Computed values

Cr$_8$V in I4/mmm, (100) surface plane, 8.5 Å film / HSE (remark: doubtful: a missing or small moment may come from starting with too little spin, or none) / vacuum work function 4.1 eV
AgF$_3$K in Pnma, (001) surface plane, 12.0 Å film / GGA-PBEsol (remark: doubtful: the cells may differ in a second way, such as a distortion that only some of them made, so their differences needn't come from the stated change) / vacuum work function 6.1 eV